Calculated properties

In2S3 bilayer (α-In2Se3 type) with the upper layer fourfold side down on the lower layer fourfold side up, sliding from AcBbA BcCaB to AcBbA CaAbC (+2% in-plane biaxial strain, sites labeled bottom to top, uppercase for anions and lowercase for cations) was studied in rev-vdW-DF2 (remark: not checked against measurements; a layer's own planes slip at some shifts, so it may keep its form only by symmetry; this method probably binds layers somewhat too strongly), where its interlayer binding energy equals 15.71 meV/Å².
Within B3LYP-D4/C-PCM, the first intermediate in the aqueous cleavage of the Ti-O bond of Ti(OH)3-OSi(OH)3 (a cluster model of a silicate of Ti) by HF (3 further explicit waters, etchant at 1 mol/L, a path on which the metal first binds the new group; at this point: with the bond whole and a new group other than water on the metal) is found to have an angle between the new bond and the bond to the leaving group of 160 degrees.
Within ωB97X-D3(BJ), the gas-phase ligand exchange TaH(CH3)2Cl2 + AlH3 → TaH2(CH3)Cl2 + AlH2(CH3) is found to have a Ta-H distance (new bond in the first product) of 1.75 Å, a Ta-H Mayer bond order (new bond in the first product) of 0.99, a Hirshfeld charge on the Ta in the first product of 0.59 e, a Al-C distance (new bond in the second product) of 1.95 Å, a Al-C Mayer bond order (new bond in the second product) of 1.07 and a Hirshfeld charge on the Al in the second product of 0.52 e.
An O atom (bonded to 2 In, 1 Ga and 1 Zn; 2.74 Å from the defect) at an O vacancy holding one H (charge +1; as H on metal; the missing O was bonded to 1 In and 2 Ga; nearest metals Ga at 1.7 Å, Ga at 2.2 Å, In at 2.3 Å, In at 3.0 Å and Zn at 3.4 Å) in a-InGaZnO (In:Ga:Zn = 2:1:1) was studied in r²SCAN (remark: not checked against measurements; a learned potential made the glass; without the cell's charged background, about 0.2 eV higher per unit of positive charge; with the core hole its sign may differ), where its initial-state O 1s binding-energy shift (relative to its element's mean in the defect-free film) equals 0.55 eV and its initial-state O 1s binding-energy shift (relative to the same atom without the defect) equals 0.05 eV.
[Ir(CH3N5)(OH)(H2O)4]²⁺ in aqueous solution (octahedral, singlet, ligand bound by 1 ring N, protonated at ring N; ligand, in any protonation state: 5-aminotetrazolate) was studied in ωB97M-V/SMD//B3LYP-D4 with no outer waters, where its Wiberg bond order from Ir to the ligand's ring N equals 0.52, its Wiberg bond order from Ir to hydroxide equals 0.56, its lowest Wiberg bond order from Ir to water equals 0.29 and its highest Wiberg bond order from Ir to water equals 0.38.
An O atom (bonded to 4 In; 3.94 Å from the defect) at interstitial H (charge -1; as H on metal; nearest metals In at 1.7 Å, In at 2.0 Å, In at 3.0 Å, In at 3.3 Å and In at 3.4 Å) in amorphous In-Ga-O with In:Ga = 3:1 was studied in LAK on r2SCAN geometries (remark: such values missed their lab check; a learned potential made the glass; usually not the lowest form at this charge), where its quadrupole coupling C_Q of ¹⁷O equals 2.20 MHz.
A Mo atom (bonded to 5 S at 2.36 to 2.39 Å; 2.4 Å from the defect's centre; 3.0 Å into the monolayer MoS2 from the other interface) at an S vacancy (charge 0; 1.5 Å into the monolayer MoS2 from the interface) in a stack of a-HfO2/ML-MoS2 was studied in HSE06 ΔSCF on HSE06+D3(BJ) geometries (remark: atoms' shifts narrowly missed their lab check; one small model of the interface), where its core-level Mo 3d binding-energy shift (relative to the same atom without the defect) equals -0.13 eV.
the oxidative addition MoI4(g) + CH4(g) → MoH(CH3)I4(g) was studied in ωB97X-D3(BJ), where its reaction entropy at 298 K and 1 bar equals -135.2 J/(mol K) and its zero-point contribution to the reaction enthalpy equals 2.2 kJ/mol.
Within PBEsol + Landauer transport, the (50-51) twin–matrix interface in MoP (structure type WC) (remark: the same calculation in r2SCAN missed its lab check on pure metals' clean boundaries; a lower structure may exist) is found to have a specific resistance of 2.14 fΩ m², a mean electron reflection probability of 57.2 % and a Landauer conductance per area of 0.2673 ×10¹⁵ S/m².
Within r²SCAN, an O atom (bonded to 2 In, 1 Ga and 1 Zn; 3.29 Å from the defect) at an O vacancy holding one H (charge -1; as H on metal; the missing O was bonded to 3 In and 1 Ga; nearest metals Ga at 2.0 Å, In at 2.3 Å, In at 2.3 Å, In at 2.4 Å and Ga at 2.8 Å) in a-InGaZnO (In:Ga:Zn = 2:3:1) (remark: not checked against measurements; a learned potential made the glass; it may ionize in a larger cell; metals trap two of the electrons, and in HSE06 such forms are almost never as stable as charge +1; includes a lasting rearrangement of the glass; without the cell's charged background, about 0.2 eV higher per unit of positive charge; with the core hole its sign may differ) is found to have an initial-state O 1s binding-energy shift (relative to its element's mean in the defect-free film) of 0.20 eV and an initial-state O 1s binding-energy shift (relative to the same atom without the defect) of 0.04 eV.
Within rev-vdW-DF2, two MoSSe layers sliding from AbA BcB to AbA CaC stacking, the top one S-Mo-Se and the bottom one Se-Mo-S from below (-2% in-plane biaxial strain, sites labeled bottom to top, uppercase for anions and lowercase for cations) (remark: the same calculation in r2SCAN+rVV10 missed its lab check; sensitive to the choice of valence shells) is found to have a width of a shear domain wall (Frenkel-Kontorova model) of 3.98 nm.
InAlP2 (P-4m2) with S on 1.56% of the P sites (3.4×10²⁰ cm⁻³) (ordered alloy, periodic array of neutral dopants, at the undoped r2SCAN lattice, no spin-orbit coupling) was studied in LAK on r2SCAN geometries (remark: not checked against measurements), where its dopant scattering potential for electrons (rms matrix element times cell volume, between states 1.11 Å⁻¹ apart and 0.14 eV from the band edge) equals 100 eV Å³.